Relaxed structures from a DFT study of Au on Si's site in SiGe (F-43m); an ordered alloy

They can include metastable forms, forms that only their symmetry keeps from distorting, and reference structures, such as a clean host or a free molecule. Many lattices were held, and may come from another functional. Learned potentials proposed many of the starting structures, and made any amorphous part.

A supercell with the defect (1 Au, 108 Ge and 107 Si atoms, charge +1, net moment 2 μB), relaxed in HSE06:
216
Lattice="-0.0001 0 -16.6403 16.6402 0 0.0001 0 -16.6402 0" pbc="T T T"
Ge 11.088 -16.637 -16.638
Ge 16.533 -16.609 -16.582
Ge 13.842 -13.846 -16.633
Ge 11.087 -11.086 -16.637
Ge 8.322 -8.328 -16.637
Ge 5.568 -5.566 -16.634
Ge 0.017 -5.547 -16.632
Ge 11.09 -5.548 -16.638
Ge 2.833 -2.839 -16.583
Ge 13.849 -2.762 -16.628
Si 6.932 -15.255 -15.255
Si 12.473 -15.25 -15.251
Si 4.154 -12.491 -15.26
Si 9.703 -12.478 -15.254
Si 15.251 -12.478 -15.255
Si 1.386 -9.708 -15.255
Si 6.931 -9.711 -15.254
Si 12.479 -9.705 -15.253
Si 4.161 -6.935 -15.253
Si 9.706 -6.937 -15.252
Si 15.255 -6.932 -15.252
Si 6.938 -4.162 -15.252
Si 9.706 -1.387 -15.253
Si 1.382 -15.262 -15.248
Si 1.39 -4.173 -15.226
Si 12.473 -4.164 -15.248
Si 4.178 -1.388 -15.231
Si 15.215 -1.393 -15.208
Ge 5.543 -13.871 -13.871
Ge 11.085 -13.862 -13.866
Ge 16.623 -13.864 -13.859
Ge 2.771 -11.099 -13.873
Ge 8.318 -11.094 -13.867
Ge 13.865 -11.091 -13.865
Ge 0.002 -8.32 -13.868
Ge 5.547 -8.324 -13.868
Ge 11.094 -8.32 -13.865
Ge 8.322 -5.551 -13.865
Ge 13.869 -5.545 -13.866
Ge -0.001 -2.773 -13.854
Ge 11.089 -2.774 -13.864
Ge 2.768 -0.008 -13.863
Ge 8.318 -0.002 -13.869
Ge 13.836 -16.629 -13.837
Ge 2.782 -5.565 -13.846
Ge 5.565 -2.784 -13.848
Si 4.159 -15.254 -12.48
Si 9.702 -15.252 -12.481
Si 15.247 -15.251 -12.47
Si 1.388 -12.478 -12.479
Si 6.931 -12.481 -12.482
Si 12.478 -12.478 -12.481
Si 4.16 -9.711 -12.484
Si 9.706 -9.707 -12.48
Si 15.253 -9.704 -12.481
Si 1.384 -6.944 -12.47
Si 6.934 -6.937 -12.482
Si 12.481 -6.933 -12.479
Si 4.163 -4.163 -12.475
Si 9.707 -4.163 -12.479
Si 15.252 -4.163 -12.474
Si 1.385 -1.388 -12.472
Si 6.944 -1.384 -12.471
Si 12.461 -1.39 -12.463
Ge -0.002 -16.638 -11.091
Ge 11.079 -16.633 -11.086
Ge 2.772 -13.866 -11.096
Ge 8.317 -13.865 -11.096
Ge 13.86 -13.857 -11.088
Ge 5.546 -11.094 -11.096
Ge 11.092 -11.091 -11.093
Ge 16.635 -11.089 -11.094
Ge 2.777 -8.329 -11.093
Ge 8.321 -8.321 -11.093
Ge 13.866 -8.318 -11.092
Ge 5.551 -5.553 -11.093
Ge 0.001 -5.549 -11.092
Ge 11.095 -5.547 -11.092
Ge 2.775 -2.775 -11.092
Ge 8.326 -2.778 -11.091
Ge 13.865 -2.773 -11.091
Ge 5.547 -0.001 -11.096
Si 1.386 -15.25 -9.709
Si 6.933 -15.252 -9.71
Si 12.475 -15.249 -9.708
Si 4.16 -12.478 -9.709
Si 9.706 -12.479 -9.707
Si 15.251 -12.472 -9.707
Si 1.387 -9.705 -9.706
Si 6.934 -9.707 -9.708
Si 12.481 -9.704 -9.706
Si 4.164 -6.941 -9.711
Si 9.708 -6.933 -9.706
Si 15.255 -6.933 -9.704
Si 1.388 -4.162 -9.709
Si 6.939 -4.165 -9.71
Si 12.481 -4.16 -9.704
Si 4.163 -1.387 -9.71
Si 9.707 -1.387 -9.705
Si 15.251 -1.385 -9.708
Ge 2.776 -16.637 -8.33
Ge 8.327 -16.634 -8.33
Ge 13.863 -16.636 -8.328
Ge -0.001 -13.859 -8.328
Ge 5.548 -13.863 -8.327
Ge 11.092 -13.863 -8.319
Ge 2.776 -11.089 -8.325
Ge 8.321 -11.092 -8.322
Ge 13.866 -11.088 -8.317
Ge 5.549 -8.322 -8.32
Ge 11.094 -8.318 -8.32
Ge 16.638 -8.319 -8.317
Ge 2.778 -5.553 -8.331
Ge 8.323 -5.548 -8.319
Ge 13.867 -5.548 -8.32
Ge 0.001 -2.772 -8.33
Ge 5.554 -2.775 -8.333
Ge 11.092 -2.776 -8.322
Si 6.949 -1.393 -6.952
Si 4.161 -15.253 -6.94
Si 9.705 -15.251 -6.935
Si 15.246 -15.243 -6.947
Si 1.381 -12.468 -6.945
Si 6.933 -12.479 -6.935
Si 12.48 -12.476 -6.933
Si 4.161 -9.707 -6.933
Si 9.708 -9.705 -6.933
Si 15.255 -9.704 -6.929
Si 1.399 -6.932 -6.934
Si 6.936 -6.935 -6.934
Si 12.483 -6.931 -6.93
Si 4.171 -4.169 -6.95
Si 9.71 -4.16 -6.932
Si 15.258 -4.153 -6.935
Si 1.388 -1.384 -6.947
Si 12.473 -1.373 -6.941
Ge 0 -16.63 -5.575
Ge 5.574 -16.633 -5.577
Ge 2.78 -13.848 -5.571
Ge 16.637 -5.546 -5.551
Ge 2.786 -2.772 -5.577
Ge 13.852 -2.777 -5.565
Ge 11.089 -16.637 -5.548
Ge 8.321 -13.862 -5.549
Ge 13.866 -13.864 -5.548
Ge 0 -11.093 -5.544
Ge 5.549 -11.093 -5.548
Ge 11.095 -11.089 -5.546
Ge 2.776 -8.322 -5.545
Ge 8.322 -8.32 -5.547
Ge 13.868 -8.315 -5.544
Ge 5.549 -5.548 -5.548
Ge 11.096 -5.548 -5.546
Ge 8.323 -2.775 -5.549
Si 6.937 -15.256 -4.163
Si 1.378 -15.237 -4.188
Si 12.472 -15.245 -4.165
Si 4.156 -12.48 -4.161
Si 9.706 -12.476 -4.161
Si 15.254 -12.482 -4.159
Si 1.387 -9.707 -4.16
Si 6.933 -9.706 -4.16
Si 12.485 -9.704 -4.158
Si 4.165 -6.935 -4.161
Si 9.71 -6.933 -4.159
Si 15.264 -6.928 -4.153
Si 1.423 -4.154 -4.166
Si 6.94 -4.165 -4.163
Si 12.481 -4.151 -4.157
Si 4.201 -1.405 -4.202
Si 9.707 -1.386 -4.162
Si 15.235 -1.351 -4.182
Ge 2.816 -16.626 -2.89
Ge 16.59 -2.794 -2.856
Ge 13.847 -16.628 -2.769
Ge -0.001 -13.871 -2.77
Ge 5.537 -13.88 -2.786
Ge 11.089 -13.861 -2.774
Ge 2.772 -11.094 -2.773
Ge 8.317 -11.095 -2.777
Ge 13.869 -11.093 -2.772
Ge 0.003 -8.323 -2.77
Ge 5.548 -8.322 -2.772
Ge 11.1 -8.316 -2.776
Ge 2.786 -5.552 -2.762
Ge 8.323 -5.549 -2.772
Ge 13.878 -5.53 -2.779
Ge 5.561 -2.778 -2.774
Ge 11.089 -2.771 -2.772
Ge 8.322 0 -2.774
Si 4.143 -15.28 -1.383
Si 9.706 -15.251 -1.388
Si 15.227 -15.235 -1.385
Si 1.383 -12.48 -1.389
Si 6.927 -12.486 -1.385
Si 12.467 -12.467 -1.391
Si 4.16 -9.708 -1.387
Si 9.707 -9.705 -1.386
Si 15.254 -9.707 -1.386
Si 1.39 -6.936 -1.385
Si 6.945 -6.945 -1.389
Si 12.488 -6.925 -1.378
Si 4.186 -4.175 -1.384
Si 9.707 -4.162 -1.386
Si 15.27 -4.136 -1.355
Au 1.403 -1.359 -1.355
Si 6.94 -1.389 -1.388
Si 12.472 -1.383 -1.386
Ge 2.756 -13.881 -0.01
Ge 8.318 -13.868 -0.002
Ge -0.001 -11.093 0
Ge 5.541 -11.1 -0.002
Ge 2.775 -8.322 0.002
Ge 13.87 -8.319 0.002
Ge 8.322 -2.775 0.002
Ge 5.547 -0.015 -0.003

A supercell with the defect (1 Au, 108 Ge and 107 Si atoms, charge +1), relaxed in HSE06:
216
Lattice="-0.0001 0 -16.6403 16.6402 0 0.0001 0 -16.6402 0" pbc="T T T"
Ge 8.314 -13.875 -16.638
Ge 5.546 -11.093 -16.638
Ge 11.091 -11.091 -16.638
Ge 2.781 -8.32 -16.632
Ge 8.339 -8.339 -16.631
Ge 5.591 -5.591 -16.621
Ge 0.033 -5.533 -16.629
Ge 11.093 -5.546 -16.638
Ge 8.32 -2.781 -16.632
Ge 5.535 -0.033 -16.628
Ge 2.864 -2.856 -16.535
Si 1.413 -15.284 -15.282
Si 6.926 -15.264 -15.256
Si 12.481 -15.256 -15.264
Si 9.707 -12.485 -15.256
Si 15.257 -12.481 -15.264
Si 1.389 -9.706 -15.253
Si 12.485 -9.707 -15.256
Si 15.265 -6.925 -15.256
Si 9.706 -1.389 -15.253
Si 15.284 -1.413 -15.282
Si 4.164 -12.478 -15.25
Si 6.942 -9.717 -15.248
Si 4.176 -6.95 -15.237
Si 9.717 -6.942 -15.248
Si 1.44 -4.212 -15.2
Si 6.951 -4.176 -15.237
Si 12.478 -4.164 -15.25
Si 4.216 -1.438 -15.197
Ge 13.885 -16.634 -13.887
Ge 5.545 -13.875 -13.869
Ge 11.094 -13.869 -13.869
Ge 16.634 -13.885 -13.887
Ge 2.775 -11.093 -13.868
Ge 8.324 -11.103 -13.863
Ge 13.869 -11.093 -13.869
Ge 0.008 -8.316 -13.867
Ge 5.558 -8.338 -13.855
Ge 11.104 -8.324 -13.864
Ge 8.338 -5.559 -13.855
Ge 13.876 -5.544 -13.869
Ge 0.033 -2.786 -13.877
Ge 11.093 -2.775 -13.868
Ge 2.787 -0.032 -13.876
Ge 8.317 -0.008 -13.866
Ge 2.792 -5.595 -13.819
Ge 5.596 -2.792 -13.817
Si 4.159 -15.263 -12.486
Si 9.705 -15.257 -12.486
Si 15.261 -15.261 -12.486
Si 1.395 -12.491 -12.493
Si 6.934 -12.487 -12.479
Si 12.481 -12.481 -12.486
Si 4.165 -9.717 -12.472
Si 9.71 -9.71 -12.479
Si 15.257 -9.705 -12.486
Si 1.394 -6.962 -12.452
Si 6.94 -6.94 -12.473
Si 12.488 -6.934 -12.48
Si 4.177 -4.176 -12.462
Si 9.717 -4.166 -12.472
Si 15.264 -4.159 -12.486
Si 1.393 -1.393 -12.477
Si 6.963 -1.394 -12.451
Si 12.491 -1.395 -12.493
Ge 2.775 -13.874 -11.099
Ge 8.32 -13.871 -11.094
Ge 13.865 -13.865 -11.105
Ge -0.002 -11.095 -11.107
Ge 5.55 -11.103 -11.09
Ge 11.095 -11.095 -11.095
Ge 2.783 -8.34 -11.074
Ge 8.324 -8.324 -11.089
Ge 13.871 -8.32 -11.095
Ge 5.558 -5.558 -11.075
Ge 11.104 -5.55 -11.09
Ge 0.008 -5.548 -11.096
Ge 2.782 -2.782 -11.093
Ge 8.34 -2.783 -11.074
Ge 13.875 -2.775 -11.099
Ge 0.005 -0.005 -11.095
Ge 5.548 -0.007 -11.096
Ge 11.095 0.001 -11.106
Si 1.385 -15.252 -9.711
Si 6.929 -15.256 -9.708
Si 12.475 -15.25 -9.72
Si 4.158 -12.484 -9.706
Si 9.705 -12.481 -9.709
Si 15.25 -12.474 -9.72
Si 1.387 -9.712 -9.702
Si 6.934 -9.71 -9.703
Si 12.481 -9.705 -9.709
Si 4.166 -6.942 -9.696
Si 9.71 -6.934 -9.703
Si 15.256 -6.929 -9.709
Si 1.389 -4.161 -9.708
Si 6.942 -4.166 -9.696
Si 12.484 -4.158 -9.706
Si 4.161 -1.389 -9.708
Si 9.712 -1.388 -9.702
Si 15.252 -1.385 -9.711
Ge 13.857 -16.636 -8.338
Ge 5.545 -13.869 -8.32
Ge 11.088 -13.865 -8.325
Ge 16.636 -13.857 -8.338
Ge 2.776 -11.09 -8.323
Ge 8.319 -11.095 -8.318
Ge 13.865 -11.088 -8.325
Ge -0.001 -8.308 -8.318
Ge 5.55 -8.324 -8.309
Ge 11.094 -8.319 -8.319
Ge 8.324 -5.55 -8.309
Ge 2.776 -5.547 -8.32
Ge 13.869 -5.545 -8.321
Ge 0 -2.772 -8.329
Ge 5.547 -2.776 -8.32
Ge 11.09 -2.776 -8.323
Ge 2.772 0 -8.329
Ge 8.308 0.001 -8.317
Si 15.236 -15.235 -6.96
Si 1.372 -12.462 -6.951
Si 12.461 -1.372 -6.952
Si 4.149 -15.255 -6.933
Si 9.694 -15.25 -6.938
Si 6.927 -12.481 -6.932
Si 12.472 -12.473 -6.941
Si 4.157 -9.706 -6.928
Si 9.705 -9.705 -6.932
Si 15.25 -9.694 -6.938
Si 1.394 -6.921 -6.922
Si 6.934 -6.934 -6.925
Si 12.481 -6.927 -6.932
Si 4.164 -4.164 -6.935
Si 9.706 -4.158 -6.928
Si 15.255 -4.15 -6.933
Si 1.38 -1.381 -6.943
Si 6.921 -1.394 -6.922
Ge 11.075 -16.635 -5.556
Ge 16.62 -16.621 -5.587
Ge 13.856 -13.855 -5.558
Ge 2.772 -13.835 -5.579
Ge 16.636 -11.075 -5.556
Ge 2.769 -2.769 -5.564
Ge 13.832 -2.772 -5.582
Ge 5.526 -16.634 -5.53
Ge 8.308 -13.865 -5.548
Ge 5.545 -11.093 -5.544
Ge 11.088 -11.088 -5.548
Ge 2.774 -8.312 -5.537
Ge 8.319 -8.319 -5.542
Ge 13.865 -8.309 -5.548
Ge 5.544 -5.544 -5.537
Ge 11.092 -5.545 -5.544
Ge 16.634 -5.526 -5.53
Ge 8.313 -2.774 -5.537
Si 6.927 -15.261 -4.152
Si 1.341 -15.2 -4.215
Si 12.454 -15.236 -4.177
Si 4.149 -12.481 -4.157
Si 9.694 -12.475 -4.163
Si 15.236 -12.455 -4.177
Si 1.385 -9.702 -4.161
Si 6.927 -9.704 -4.156
Si 12.475 -9.694 -4.163
Si 9.704 -6.928 -4.157
Si 15.261 -6.927 -4.153
Si 12.48 -4.149 -4.158
Si 9.702 -1.385 -4.161
Si 15.197 -1.342 -4.217
Si 4.157 -6.924 -4.148
Si 6.925 -4.158 -4.148
Si 1.409 -4.129 -4.131
Si 4.13 -1.411 -4.131
Ge 2.714 -16.562 -2.856
Ge 16.559 -2.71 -2.858
Ge 13.827 -16.621 -2.793
Ge 5.525 -13.885 -2.779
Ge 11.075 -13.857 -2.778
Ge 16.621 -13.828 -2.793
Ge 2.772 -11.085 -2.773
Ge 8.307 -11.096 -2.775
Ge 13.857 -11.075 -2.777
Ge 0.005 -8.317 -2.768
Ge 5.547 -8.315 -2.765
Ge 11.096 -8.308 -2.775
Ge 8.316 -5.547 -2.765
Ge 13.885 -5.525 -2.779
Ge 11.085 -2.772 -2.773
Ge 8.317 -0.005 -2.768
Ge 2.784 -5.532 -2.74
Ge 5.534 -2.784 -2.74
Si 4.128 -15.286 -1.362
Si 9.703 -15.252 -1.388
Si 15.206 -15.206 -1.433
Si 1.381 -12.471 -1.392
Si 6.92 -12.492 -1.379
Si 12.464 -12.464 -1.4
Si 4.161 -9.705 -1.384
Si 9.712 -9.712 -1.386
Si 15.253 -9.702 -1.388
Si 6.96 -6.96 -1.379
Si 1.392 -6.935 -1.381
Si 12.492 -6.92 -1.379
Si 9.706 -4.161 -1.384
Si 15.285 -4.127 -1.364
Si 6.935 -1.392 -1.38
Si 12.471 -1.381 -1.392
Si 4.207 -4.207 -1.333
Au 1.474 -1.476 -1.306
Ge 16.564 -16.564 -0.053
Ge 2.77 -13.85 -0.004
Ge 13.838 -13.838 -0.001
Ge 0 -11.085 -0.002
Ge 13.876 -8.313 0.002
Ge 13.851 -2.769 -0.005
Ge 11.085 0 -0.002
